aqueous HF + H3O⁺ + Ga(OH)2(H2O)-NHGa(OH)2(H2O) (GaN cluster model), intermediate of Ga-N bond cleavage, 3 further explicit waters, etchant at 1 mol/L, its parts already together, a path on which the metal first binds the new group; at this point: with the bond whole and a new group other than water on the metal
functional: B3LYP-D4/C-PCM
angle between the new bond and the bond to the leaving group: 173 degrees